Calculated properties

Within r²SCAN, Cu$_{4}$Pt$_{7}$ (space group P1) is found to have a formation energy per atom of -0.11 eV atom⁻¹.